We ran DFT-PBEsol on the (001) surface plane of Si in C2/m, monoclinic (17.3 Å slab, dangling bonds saturated with H) and found that its distance between the film's outermost nuclei other than H is 16.42 Å and its shortest distance between two atoms other than H is 2.317 Å.
We ran DFT-PBEsol on the (10-10) surface plane of 4H-SiC (5.3 Å slab, dangling bonds saturated with H) and found that its distance between the film's outermost nuclei other than H is 4.405 Å and its shortest distance between two atoms other than H is 1.874 Å.
We ran DFT-PBE on the (10-10) surface plane of wurtzite GeC in P63mc, hexagonal (14.1 Å slab, dangling bonds saturated with H) and found that its distance between the film's outermost nuclei other than H is 12.15 Å and its shortest distance between two atoms other than H is 1.978 Å.
When the (100) surface plane of SiGe in Iba2, orthorhombic (10.2 Å slab, dangling bonds saturated with H) is calculated with DFT-PBEsol, the distance between the film's outermost nuclei other than H is 7.955 Å and the shortest distance between two atoms other than H is 2.367 Å.